DFT results

With HSE, we obtain for Si substituting for Ta in a stack of amorphous Ta2O5 sandwiched between TiN(001) electrodes, with 5.2 nm⁻² of excess O (2.7 Å from the electrode's outer plane at interface 1, at a site bonded to 1 N + 6 O, 8.6×10¹³ per cm²) (remark: one site in one model) a number of electrons transferred from the defect to the electrode (Bader) of -0.50 and a net Bader charge of the Si atom of 3.30 e.
Calculations on Cl on O's site in a stack of amorphous ZrO2 between TiN(001) electrodes with 5.2 more O per nm² (2.1 Å from the electrode's outer plane at interface 1, at a site bonded to 1 Ti + 2 Zr, 8.6×10¹³ per cm²) with GGA-PBEsol (remark: one site in one model) yield a number of electrons transferred from the defect to the electrode (Bader) of 0.26 and a net Bader charge of the Cl atom of -0.64 e.
With LAK, we obtain for the Mg_Hf substitution in amorphous HfO2 and amorphous SiO2 stacked between TiN(001) electrodes with 1.7 more O atoms per nm² (2.5 Å from the electrode's outer plane at interface 1 (with the amorphous HfO2), at a site bonded to 1 N + 6 O, 8.6×10¹³ per cm²) (remark: one site in one model) a number of electrons transferred from the defect to the electrode (Bader) of -0.89 and a net Bader charge of the Mg atom of 1.75 e.
With GGA-PBEsol, we obtain for Mg replacing Hf in the Mo(110)/m-HfO2(010)/Mo(110) MIM stack (2.8 Å from the electrode's outer plane at interface 1, at a site bonded to 1 Mo + 5 O, 9.4×10¹³ per cm²) (remark: one site in one model; includes another atom's leaving its site) a number of electrons transferred from the defect to the electrode (Bader) of -0.62 and a net Bader charge of the Mg atom of 1.69 e.